First-principles data

Calculations on Co5SiP2 (space group P1) with r2SCAN+rVV10 yield a density of 7.26 g/cm3, an energy above the convex hull of competing phases of 52 meV per atom and a DOS at EF of 0.37 per eV per atom.
Calculations on gallium arsenate (space group P2_1/c, no. 14) with r2SCAN+rVV10 yield a density of 6.13 g/cm3 and a cohesion energy of 4.62 eV/atom. Experiment gives GaAsO4 (hexagonal, P3121) a density of 4.2 g/cm³.
Calculations on In4AlN5 (space group P21) with r2SCAN yield a density of 6.43 g/cm3, an energy above the convex hull of competing phases of 16 meV per atom and a cohesion energy of 4.10 eV/atom.
With r2SCAN+rVV10, we obtain for YAuTeS (space group P3m1, no. 156) a density of 6.93 g/cm3, an energy above the convex hull of competing phases of 224 meV per atom and a cohesion energy of 4.59 eV/atom.